crystal, symmetry, system, functional, remark, result
Ag7Cu, Cmmm, -, EAM (force field), -, cell volume per atom 16.6 Å^3/atom
MgCdSTe, Amm2, -, PBEsol, -, unit-cell parameter a 5.598 Å; lattice parameter b 5.645 Å; length of lattice vector c 5.921 Å; volumetric mass density 5.260 g/cm³; average nearest-neighbor distance 2.649 Å
Hf4ZrS9Te, P3m1, -1% equibiaxial strain in (0001), SCAN+rVV10, -, calculated electronic band gap 0.00 eV
TaIrP, Pnma, -, r2SCAN, -, "volumetric mass density 15.53 g/cm³; average nearest-neighbor distance 2.358 Å; unit-cell parameter a 6.065 Å; lattice parameter b 3.952 Å; length of lattice vector c 7.212 Å; ⟨dNN⟩ (Ir site, 4-fold coordination) 2.426 Å"
NaSrPbNbO6, F-43m, -, r2SCAN, -, calculated electronic band gap 2.26 eV
C10H22MnN4O16P4, P-1, -, r2SCAN+rVV10, -, softest optical mode frequency at q = 0 (negative if unstable) 57.45 cm^-1
HfZr5N5, C2/m, -, LDA, doubtful: it includes the strain energy of another functional's geometry, formation energy -2.24 eV/atom
GaAl4AsSb4, Imm2, -, PET-OMAD-S+D3(BJ) (machine-learned potential), -, softest optical mode frequency at q = 0 (negative if unstable) 48.58 cm^-1
TaNbN2, P-3m1, -0.75% biaxial strain in the (11-20) plane, PET-OMat-S (machine-learned potential), -, cell volume per atom 10.9 Å^3/atom
SnIn4Te7, P-3m1, -, r2SCAN+rVV10, -, "volumetric mass density 6.457 g/cm³; average nearest-neighbor distance 2.955 Å; unit-cell parameter a 4.284 Å; length of lattice vector c 23.80 Å; ⟨dNN⟩ (In site, 6-fold coordination) 3.027 Å"
Gd2C (digadolinium carbide), R-3m, -, r2SCAN, -, DOS near EF (about ±0.2 eV) 0.419 states/eV per atom; avg. Fermi velocity vF 3.428 10⁵ m/s; spin polarization near the Fermi level 5.41 %; highest spin magnetic moment among all atomic sites 7.176 μ_B
TaNbS4, P-3m1, "(0001) plane strained biaxially by +2%, remaining dimensions unchanged", rVV10, -, DOS near EF (about ±0.4 eV) 0.723 states/eV per atom; E_strained − E_unstrained 11.98 meV per atom; direction-averaged in-plane stress σip (positive for tension) 4.478 GPa